near-interface O interstitial in the o-Hf$_{0.5}$Zr$_{0.5}$O$_2$(100)/a-SiO$_2$ stack, 3.0 Å into the orthorhombic Hf0.5Zr0.5O2 from interface 2, bonded to 1 Hf + 2 Zr at charge +1, bonded to 1 Hf + 2 Zr at charge -2
functional: HSE06
remark: one site in one model; the defect moves or rebonds away from this site; its depth differs with its charge; this method missed its lab check
transition level above valence band of orthorhombic Hf0.5Zr0.5O2 (0/-2): 2.41 eV
transition level below conduction band of orthorhombic Hf0.5Zr0.5O2 (0/-2): 3.16 eV
transition level above valence band of amorphous SiO2 (0/-2): 2.80 eV
transition level below conduction band of amorphous SiO2 (0/-2): 4.67 eV

an O vacancy with added H near the interface of orthorhombic Hf0.5Zr0.5O2(100) on amorphous Al2O3, 0.0 Å into the amorphous Al2O3 from interface 1
functional: HISS
remark: one site in one model; the passivant doesn't stay bonded at the defect; its depth differs with its charge; the same calculation in HSE06 missed its lab check
transition level above valence band of orthorhombic Hf0.5Zr0.5O2 (+3/+1): 3.87 eV